First-principles data

We ran r2SCAN on Si-site In near the a-SiO2/a-InGaZnO4 interface (interface 2, depth 0.9 Å into a-SiO2, 4 oxygen neighbors) (remark: one site in one model; one charge is only metastable; includes a wider rearrangement of the stack; involves a charge at which the stack's own anions bond to each other; not converged with the cell's size; the same calculation in HSE06 missed its lab check) and found that its +1/0 CTL referenced to the VBM of amorphous InGaZnO4 is -0.96 eV.

We ran HISS on defect complex of C_O and H near the interface of amorphous HfO2 on amorphous InGaZnO4 (within non-crystalline InGaZnO4, 6.1 Å from interface no. 1) (remark: one site in one model; one charge is only metastable; the passivant doesn't stay bonded at the defect; includes a wider rearrangement of the stack; an unsure charge correction; its depth differs with its charge; the same calculation in HSE06 missed its lab check) and found that its +5/+4 CTL referenced to the VBM of amorphous InGaZnO4 is 5.39 eV.